Calculated properties

GGA-PBEsol run on La6Sb3Se2S (C2/m) (remark: without LO-TO splitting) finished: highest phonon wavenumber at q = 0 (without LO–TO splitting) = 199 cm^-1
GGA-PBEsol run on Li-Ce-Bi compound Li3CeBi2 (P-3m1), (10-10) in-plane biaxial strain of +1.5% (remark: without LO-TO splitting) finished: highest phonon wavenumber at q = 0 (without LO–TO splitting) = 364 cm^-1
PET-MAD-S 1.6 (machine-learned potential) run on YTiSb (P4/nmm) (remark: without LO-TO splitting) finished: highest phonon wavenumber at q = 0 (without LO–TO splitting) = 236 cm^-1
GFN1-xTB (tight binding) run on ordered InAs0.25P0.75 (Pm-3m) (remark: without LO-TO splitting) finished: highest phonon wavenumber at q = 0 (without LO–TO splitting) = 277 cm^-1